{"compound": "ZrO₂(1̄11) (monoclinic, clean surface)", "system": "surface Zr atom (bonded to 6 O, and to N of the adsorbate; 0.9 Å below the adsorbate-free surface's top heavy atom; one of 2 alike) beside intact adsorbed SiH(NMe2)3, coverage 0.75 per nm²", "method": "r2SCAN on r2SCAN+rVV10 geometries", "ground-state q_Bader(Zr) [e]": 2.62, "range of initial-state Zr 3d5/2 core-level shifts among like atoms (max − min) [eV]": 0.16}
{"compound": "monoclinic Ga₂O₃", "system": "In dopant on a Ga site complexed with a Zr dopant on a Ga site (In_{Ga}–Zr_{Ga}), charge +1, on the Ga site with 6 O at 1.94 to 2.07 Å, atom: Zr with 6 O at 2.02 to 2.19 Å, part of the defect", "method": "r2SCAN meta-GGA", "Zr Bader charge q (ground state) [e]": 2.67}